DFT results

## Nb₂Fe₃Co in P6₃/mmc, no. 194
GAM results
magnetization M: 1.50 μB/atom

## CaMn₂Sb₂ in P-3m1, no. 164, (0001) in-plane biaxial strain of +3%, no out-of-plane cell relaxation
LDA (VWN) results
remark: not the ground state
magnetization M: 1.31 μB/atom